Task: estimate the PBEsol result for Zn4GeSe5 (#79).
Answer: lowest zone-center optical phonon frequency (negative if imaginary) 70.20 cm-1